{"formula": "orthorhombic PbSi6", "sg": "#65", "xc": "r²SCAN", "volume [A^3/atom]": 21.9}
{"formula": "monoclinic Nb2Cu2B", "sg": "#6", "xc": "r²SCAN", "formation energy [eV/atom]": -0.29}
{"formula": "orthorhombic SrMn3HfN5", "sg": "#63", "xc": "r²SCAN", "mass per unit volume [g/cm3]": 6.48, "formation energy ΔEcp relative to the most competing phases [meV/atom]": 114, "cohesive energy [eV/atom]": 5.07, "Fermi-level density of states [per eV per atom]": 0.20}
{"formula": "monoclinic MgSiO2(CO3)", "sg": "#4", "xc": "r²SCAN+rVV10", "volume [A^3/atom]": 10.4}
{"formula": "monoclinic ScZrF7", "sg": "#4", "xc": "r²SCAN+rVV10", "mass per unit volume [g/cm3]": 3.78, "cohesive energy [eV/atom]": 5.99}
{"formula": "Cr2WSe5", "sg": "P-3", "xc": "r²SCAN+rVV10", "mass per unit volume [g/cm3]": 6.86, "formation energy ΔEcp relative to the most competing phases [meV/atom]": 37, "cohesive energy [eV/atom]": 4.39, "Fermi-level density of states [per eV per atom]": 0.12}
{"formula": "orthorhombic Sb2SeS2", "sg": "#62", "xc": "HSE06+D3", "formation energy [eV/atom]": -0.29}
{"formula": "tetragonal Li3Co5Pt8", "sg": "#123", "xc": "r²SCAN", "mass per unit volume [g/cm3]": 14.57, "formation energy ΔEcp relative to the most competing phases [meV/atom]": 64, "cohesive energy [eV/atom]": 4.91, "Fermi-level density of states [per eV per atom]": 0.56}
{"formula": "orthorhombic LiWSbO6", "sg": "#60", "xc": "HSE", "net magnetization [μB/atom]": 0.00}
{"formula": "BeO", "sg": "Pa-3", "xc": "r²SCAN", "G-modulus [GPa]": 153, "tensile modulus [GPa]": 366, "measured": "BeO (bromellite, P63mc): shear modulus 162 GPa (isotropic average); BeO (phase not stated): Young's modulus 386 GPa (single crystal, 273 K, isotropic value computed from single-crystal data, linear fit value at 0 C)"}
{"formula": "orthorhombic HfZr8Os3B12", "sg": "#47", "xc": "r²SCAN", "formation energy [eV/atom]": -0.93}
{"formula": "monoclinic CaMnTiN3", "sg": "#12", "xc": "r²SCAN", "net magnetization [μB/atom]": 0.00}
{"formula": "SrAl12O19", "sg": "P63/mmc", "case": "(10-10) surface", "xc": "r²SCAN", "ionisation energy [eV]": 5.65}
{"formula": "Li6Mn2ON2S", "sg": "Pc", "xc": "r²SCAN", "volume [A^3/atom]": 11.6}
{"formula": "CsK3CdAsP", "sg": "R3m", "xc": "r²SCAN", "volume [A^3/atom]": 40.1}
{"formula": "trigonal FeSc2TaS6", "sg": "#162", "xc": "r²SCAN+rVV10", "mass per unit volume [g/cm3]": 4.43, "formation energy ΔEcp relative to the most competing phases [meV/atom]": 65, "cohesive energy [eV/atom]": 5.54, "Fermi-level density of states [per eV per atom]": 0.26}
{"formula": "Ba2Si(BF4)2F6", "sg": "R3", "xc": "G₀W₀@r²SCAN, before the exciton", "calculated QP gap Eg (G₀W₀, no e–h interaction) [eV]": 12.67}
{"formula": "orthorhombic Ca2MoCu", "sg": "#26", "xc": "r²SCAN", "mass per unit volume [g/cm3]": 3.63, "formation energy ΔEcp relative to the most competing phases [meV/atom]": 84, "cohesive energy [eV/atom]": 3.40, "Fermi-level density of states [per eV per atom]": 0.72}
{"formula": "monoclinic Zn2Sc2S5", "sg": "#9", "xc": "r²SCAN+rVV10", "mass per unit volume [g/cm3]": 3.44, "cohesive energy [eV/atom]": 4.66}
{"formula": "FeO", "sg": "P2", "xc": "r²SCAN+U", "net magnetization [μB/atom]": 0.00}
{"formula": "(0001) trigonal Bi4As2Se3 surface", "sg": "#164", "xc": "r²SCAN+D4", "ionisation energy [eV]": 5.84}
{"formula": "claudetite (diarsenic trioxide)", "case": "(010) face", "xc": "r²SCAN+rVV10", "γ_surf [J/m2]": 0.16}
{"formula": "tetragonal Fe3Cu5", "sg": "#139", "xc": "r²SCAN", "maximum on-site magnetic moment [μB]": 3.02, "saturation magnetization [T]": 0.00, "absolute DOS spin polarization at EF [%]": 0.00, "ferromagnetic stabilization energy relative to the lowest competing magnetic order [meV per magnetic atom]": -17}
{"formula": "trigonal InAl2TiO6", "sg": "#162", "xc": "r²SCAN+U", "maximum on-site magnetic moment [μB]": 0.24, "saturation magnetization [T]": 0.00, "ferromagnetic stabilization energy relative to the lowest competing magnetic order [meV per magnetic atom]": -48}